## rutile O2Ti, pair made of Ga at the Ti position and the H interstitial (Ga_Ti–H_i), charge 0, C1 symmetry, local vibrational mode: the 2nd highest of 2, a bend or wag of H across its bond to O
PBEsol at r2SCAN's lattice results
remark: the perfect host has unstable modes in r2SCAN
ν_harm: 1017 cm-1

## Co substituted for Si at the (101) twin boundary in TiSi2 (C54 structure), 1.24 solute atoms per nm², with a the shortest axis and c the longest
r2SCAN results
nearest-neighbour Co–Si spacing (minimum): 2.35 Å
nearest-neighbour Co–Ti spacing (minimum): 2.57 Å
Bader partial charge on the Co solute: -0.39 e
expansion normal to the boundary relative to the clean boundary: -0.01 Å